Simulation summary

HSE06 predicts that interstitial hydrogen close to the interface of SiO2 with the (1-100) face of 4H-SiC (1.8 Å into the 4H-SiC from interface 2, bonded to 1 Si at charge +1, bonded to 1 Si at charge -1) (remark: one site in one model; involves a charge that breaks a bond of the interface's own; the defect moves or rebonds away from this site) has a net spin moment (charge state 0) of 1 μB, a length of the H atom's shortest bond, to Si (charge state 0) of 1.440 Å, an intrinsic atomic orbital (IAO) charge of the H atom (charge state 0) of -0.14 e and a largest Hirshfeld spin of one atom, on C (charge state 0) of 0.56 μB.